InGaZnO<sub>4</sub> (amorphous, low density, 4.75 g/cm³), mean spectrum of 8 random O atoms, quenched structure 6, no defects, broadening of 1 eV, energy axis shifted so the ZnO peak matches experiment
functional: r2SCAN with half a core hole
remark: not checked against measurements; a learned potential made the glass
O K-edge absorption cross section at the 1st of 2 peaks: 0.90 Mb
X-ray absorption cross-section σ at the 2nd of 2 O K-edge peaks: 0.90 Mb

amorphous In-Ga oxide (In:Ga = 1:5), O atom (neighbours Ga at 1.88 Å (which has 4 O), Ga at 1.91 Å (4 O), In at 2.14 Å (5 O)), defect-free, quenched sample 8, 1 eV broadening, energy scale calibrated to ZnO's measured peak
functional: r2SCAN with a full core hole
remark: not checked against measurements; a learned potential made the glass
O K-edge absorption cross section at the 1st of 2 peaks: 1.30 Mb
X-ray absorption cross-section σ at the 2nd of 2 O K-edge peaks: 0.90 Mb

amorphous oxide with a metal composition of In:Ga:Zn = 1:4:1, O atom (neighbours Ga at 1.89 Å (which has 4 O), Ga at 1.90 Å (5 O), In at 2.18 Å (6 O)), quenched structure 1, no defects, broadening of 1 eV, energy axis shifted so the ZnO peak matches experiment
functional: r2SCAN with half a core hole
remark: not checked against measurements; a learned potential made the glass
O K-edge absorption cross section at the 1st of 3 peaks: 1.17 Mb
X-ray absorption cross-section σ at the 2nd of 3 O K-edge peaks: 0.96 Mb
O K-edge XANES intensity at the top of peak 3 of 3 (as a cross section): 1.15 Mb